crystal  space group  case  theory  remark  change in formation energy at +1% strain under uniaxial stress along [100] in the most favourable orientation (charge -1, Fermi level at the valence band top) [meV]
rhombohedral LaAlO3  No. 167  lanthanum–oxygen divacancy (v(La)–v(O)), ground-state configuration in each charge state  HSE06  rough, as the host's stress is far from linear; it may have changed its form; not checked against measurements  -23